{"compound": "NiAuSn6", "space_group": "C2/m", "system": "As substituting for Sn (site 3 of 4), 1 in 24", "method": "GGA-PBEsol", "mean density of states in a window of roughly ±0.4 eV centred on E_F [states/eV per atom]": 0.464}
{"compound": "NbMoAg2Al4", "space_group": "Pmm2", "method": "optPBE-vdW", "mean density of states in a window of roughly ±0.4 eV centred on E_F [states/eV per atom]": 0.671}
{"compound": "Ir4Zn3Si", "space_group": "I4/mmm", "system": "In substituting for Zn (14-fold site), 1 in 12", "method": "r2SCAN+D3(BJ)+SOC", "mean density of states in a window of roughly ±0.4 eV centred on E_F [states/eV per atom]": 0.264}
{"compound": "TiCr2", "space_group": "Fd-3m", "system": "substitutional Ru impurity at the Cr site, substitution level 1/16", "method": "r2SCAN+rVV10", "mean density of states in a window of roughly ±0.4 eV centred on E_F [states/eV per atom]": 0.613}
{"compound": "Ti2Nb4N3", "space_group": "Cm", "system": "substitutional W impurity at the Nb site (site 3 of 3), substitution level 1/12", "method": "GGA-PBEsol", "mean density of states in a window of roughly ±0.4 eV centred on E_F [states/eV per atom]": 0.403}
{"compound": "HfCrAs", "space_group": "P31m", "system": "substitutional Fe impurity at the Cr site, substitution level 1/9", "method": "AM05", "mean density of states in a window of roughly ±0.4 eV centred on E_F [states/eV per atom]": 0.686, "spin polarization near E_F [%]": 0.85, "total magnetization of the cell [μB]": 0.716, "largest on-site spin moment [μB]": 1.124}
{"compound": "CaMgYZn", "space_group": "F-43m", "system": "substitutional Cu impurity at the Zn site, substitution level 1/8", "method": "OFR2", "mean density of states in a window of roughly ±0.4 eV centred on E_F [states/eV per atom]": 0.715}
{"compound": "MgPd2Cu", "space_group": "I4/mmm", "system": "substitutional Au impurity at the Pd site (site 1 of 2), substitution level 1/16", "method": "DFT-LDA", "mean density of states in a window of roughly ±0.4 eV centred on E_F [states/eV per atom]": 0.251}
{"compound": "AgCu2", "space_group": "Cm", "system": "neutral Cu-on-Ag antisite defect (site 1 of 3), calculated in a cell of 36 atoms", "method": "DFT-LDA", "mean density of states in a window of roughly ±0.4 eV centred on E_F [states/eV per atom]": 0.300}
{"compound": "fcc Ir", "system": "neutral Ir self-interstitial, calculated in a cell of 27 atoms", "method": "BLYP", "mean density of states in a window of roughly ±0.4 eV centred on E_F [states/eV per atom]": 0.960}
{"compound": "Y6SiS5", "space_group": "C2/m", "method": "DFT-LDA", "mean density of states in a window of roughly ±0.4 eV centred on E_F [states/eV per atom]": 0.389}
{"compound": "USbTe", "space_group": "P4/nmm", "system": "substitutional Bi impurity at the Te site, substitution level 1/8", "method": "GGA-PBEsol", "mean density of states in a window of roughly ±0.4 eV centred on E_F [states/eV per atom]": 2.166, "spin polarization near E_F [%]": 85.19, "total magnetization of the cell [μB]": 19.44, "largest on-site spin moment [μB]": 2.277}
{"compound": "W3Si5C8", "space_group": "Pm", "system": "neutral C vacancy (site 6 of 8), calculated in a cell of 64 atoms", "method": "HISS", "mean density of states in a window of roughly ±0.4 eV centred on E_F [states/eV per atom]": 0.153}
{"compound": "CaSn2Sb", "space_group": "P4/mmm", "system": "neutral Sb-on-Sn antisite defect, calculated in a cell of 32 atoms", "method": "r2SCAN+SOC", "mean density of states in a window of roughly ±0.4 eV centred on E_F [states/eV per atom]": 0.467}
{"compound": "Ca2Pt4Zn3Sn", "space_group": "P-4m2", "system": "neutral Ca vacancy, calculated in a cell of 30 atoms", "method": "r2SCAN+SOC", "mean density of states in a window of roughly ±0.4 eV centred on E_F [states/eV per atom]": 0.348}
{"compound": "FeCoNiAu3", "space_group": "Pm", "method": "GGA-PBEsol", "mean density of states in a window of roughly ±0.4 eV centred on E_F [states/eV per atom]": 0.839, "spin polarization near E_F [%]": -58.41, "largest on-site spin moment [μB]": 2.935, "formation energy referenced to the Amm2 phases of FeCoNi4 and FeCoAu4 [meV/atom]": 27.46}
{"compound": "LiTi3Co8Si4", "space_group": "Pm-3m", "method": "OFR2", "remark": "doubtful", "mean density of states in a window of roughly ±0.4 eV centred on E_F [states/eV per atom]": 0.347}
{"compound": "Ti5GaSi2", "space_group": "I4/mcm", "system": "neutral Ti vacancy (14-fold site), calculated in a cell of 32 atoms", "method": "GGA-PBEsol", "mean density of states in a window of roughly ±0.4 eV centred on E_F [states/eV per atom]": 1.044}
{"compound": "Zr3Ti3CoSe2", "space_group": "P-62m", "system": "Cl substituting for Se, 25% Cl", "method": "GGA-PBEsol", "mean density of states in a window of roughly ±0.4 eV centred on E_F [states/eV per atom]": 0.810}
{"compound": "TiMoReS6", "system": "neutral S vacancy (next to 2 Mo and 1 Ti) in a sheet, calculated in a cell of 27 atoms", "method": "r2SCAN+SOC", "mean density of states in a window of roughly ±0.4 eV centred on E_F [states/eV per atom]": 0.229}
{"compound": "φ-AgIn2", "space_group": "I4/mcm", "system": "Cd substituting for Ag, 12.5% Cd", "method": "r²SCAN", "mean density of states in a window of roughly ±0.4 eV centred on E_F [states/eV per atom]": 0.370}
{"compound": "Sc6PdSi2", "space_group": "P31m", "system": "neutral Si vacancy, 27-atom cell", "method": "N12", "mean density of states in a window of roughly ±0.4 eV centred on E_F [states/eV per atom]": 1.367}
{"compound": "Y2Au2Pb", "space_group": "P42/mnm", "method": "HSE", "remark": "doubtful", "mean density of states in a window of roughly ±0.4 eV centred on E_F [states/eV per atom]": 0.324}
{"compound": "CaAgAl6", "space_group": "P4/mmm", "system": "neutral Al-on-Ca antisite defect, calculated in a cell of 32 atoms", "method": "HSE", "mean density of states in a window of roughly ±0.4 eV centred on E_F [states/eV per atom]": 0.232}